Simulation summary

tetragonal CuBe2GaS4 (space group I-42m, No. 121)
functional: AFQMC on cohesion (with the RPA's size correction)
AFQMC atomization energy per atom: 4.22 eV/atom
fraction of the cohesive energy due to electron correlation: 36 %

monoclinic yttrium pentaphosphide (space group P21/m, No. 11)
functional: AFQMC on cohesion (with the RPA's size correction)
AFQMC atomization energy per atom: 4.31 eV/atom
fraction of the cohesive energy due to electron correlation: 50 %

monoclinic GeSbSe (space group C2/m, No. 12)
functional: AFQMC on cohesion (with the RPA's size correction)
AFQMC atomization energy per atom: 3.25 eV/atom
fraction of the cohesive energy due to electron correlation: 61 %

orthorhombic BeGeN2 (space group Pna21, No. 33)
functional: AFQMC on cohesion (with the RPA's size correction)
AFQMC atomization energy per atom: 5.111 eV/atom
fraction of the cohesive energy due to electron correlation: 40 %

rock-salt BaS (space group Fm-3m)
functional: AFQMC on cohesion (with the RPA's size correction)
AFQMC atomization energy per atom: 4.898 eV/atom
fraction of the cohesive energy due to electron correlation: 28 %
measured: cohesive energy 4.7 eV per atom (from formation heats)

orthorhombic Li2Al2SiO6 (space group C222, No. 21)
functional: AFQMC on cohesion (with the RPA's size correction)
AFQMC atomization energy per atom: 5.90 eV/atom
fraction of the cohesive energy due to electron correlation: 28 %

tetragonal strontium molybdate
functional: AFQMC on cohesion (with the RPA's size correction)
AFQMC atomization energy per atom: 5.873 eV/atom
fraction of the cohesive energy due to electron correlation: 49 %

trigonal SrMg2P2 (space group P-3m1, No. 164)
functional: AFQMC on cohesion (with the RPA's size correction)
AFQMC atomization energy per atom: 3.51 eV/atom
fraction of the cohesive energy due to electron correlation: 37.6 %

double perovskite strontium aluminum niobate
functional: AFQMC on cohesion (with the RPA's size correction)
AFQMC atomization energy per atom: 6.385 eV/atom
fraction of the cohesive energy due to electron correlation: 36 %

trigonal CaAlSiH (space group P3m1, No. 156)
functional: AFQMC on cohesion (with the RPA's size correction)
AFQMC atomization energy per atom: 3.54 eV/atom
fraction of the cohesive energy due to electron correlation: 35 %

In3AlN4 (space group I-42m)
functional: AFQMC on cohesion (with the RPA's size correction)
AFQMC atomization energy per atom: 4.30 eV/atom
fraction of the cohesive energy due to electron correlation: 50.7 %

trigonal CaBe2P2 (space group P-3m1, No. 164)
functional: AFQMC on cohesion (with the RPA's size correction)
AFQMC atomization energy per atom: 4.05 eV/atom
fraction of the cohesive energy due to electron correlation: 35.8 %

CuAlSeS (space group Pmm2)
functional: AFQMC on cohesion (with the RPA's size correction)
AFQMC atomization energy per atom: 4.11 eV/atom
fraction of the cohesive energy due to electron correlation: 41 %

Ca3P2 (space group P-3m1)
functional: AFQMC on cohesion (with the RPA's size correction)
AFQMC atomization energy per atom: 3.72 eV/atom
fraction of the cohesive energy due to electron correlation: 37 %

cubic zinc telluride (space group F-43m, No. 216)
functional: AFQMC on cohesion (with the RPA's size correction)
AFQMC atomization energy per atom: 2.465 eV/atom
fraction of the cohesive energy due to electron correlation: 45 %
measured: cohesive energy 2.28 eV per atom (printed per chemical bond, four bonds per atom pair)

3C-silicon carbide (space group F-43m, No. 216)
functional: AFQMC on cohesion (with the RPA's size correction)
AFQMC atomization energy per atom: 6.47 eV/atom
fraction of the cohesive energy due to electron correlation: 31 %
measured: cohesive energy 6.15 eV per atom (zincblende)

Mg2Ge2As3P (space group C2)
functional: AFQMC on cohesion (with the RPA's size correction)
AFQMC atomization energy per atom: 3.301 eV/atom
fraction of the cohesive energy due to electron correlation: 49 %

trigonal BaMg2Sb2 (space group P-3m1, No. 164)
functional: AFQMC on cohesion (with the RPA's size correction)
AFQMC atomization energy per atom: 3.108 eV/atom
fraction of the cohesive energy due to electron correlation: 43 %

tetragonal LiAlSnS4 (space group I-4, No. 82)
functional: AFQMC on cohesion (with the RPA's size correction)
AFQMC atomization energy per atom: 4.024 eV/atom
fraction of the cohesive energy due to electron correlation: 37 %

RbK2Au3P2 (space group R-3m)
functional: AFQMC on cohesion (with the RPA's size correction)
AFQMC atomization energy per atom: 3.006 eV/atom
fraction of the cohesive energy due to electron correlation: 56 %

CsNaCdS2 (space group I-4m2)
functional: AFQMC on cohesion (with the RPA's size correction)
AFQMC atomization energy per atom: 2.94 eV/atom
fraction of the cohesive energy due to electron correlation: 37 %

monoclinic Li2CaI4 (space group C2/m, No. 12)
functional: AFQMC on cohesion (with the RPA's size correction)
AFQMC atomization energy per atom: 3.163 eV/atom
fraction of the cohesive energy due to electron correlation: 28 %

tetragonal Ba3Sn2O7 (space group I4/mmm, No. 139)
functional: AFQMC on cohesion (with the RPA's size correction)
AFQMC atomization energy per atom: 5.209 eV/atom
fraction of the cohesive energy due to electron correlation: 40 %

hexagonal ordered Na0.75Li0.25S (space group P-6m2, No. 187)
functional: AFQMC on cohesion (with the RPA's size correction)
AFQMC atomization energy per atom: 3.14 eV/atom
fraction of the cohesive energy due to electron correlation: 38 %